cubic Ti3Ga2N (P4_132), neutral Vac_N defect, supercell size: 24 atoms, reference: pure elements by PET-OMat-S (machine-learned potential) => E_form 3.96 eV
Hf3SnO8 (P-43m) by r2SCAN meta-GGA (remark: doubtful: two programs disagree under PBEsol) => elastic stiffness c11 353.6 GPa, elastic stiffness c12 191.8 GPa, transverse elastic wave velocity in the polycrystal 2.199 km s⁻¹
(110)-oriented monoclinic Sc3In2Te6 surface (C2/m), film thickness 5.9 Å by GGA-PBEsol => calculated band-gap energy 0.00 eV
rhombohedral MgSe2 (R-3m), neutral Mg_Se defect, 24-site supercell by mBJ => calculated occupied-unoccupied gap 0.204 eV